DFT results

Task: estimate the HSE06 result for V3InO6 in No. 146 (remark: doubtful: it includes the strain energy of another functional's geometry).
Answer: E_mix (ref. In2O3 and V2O3, both R-3c) 19.02 meV/atom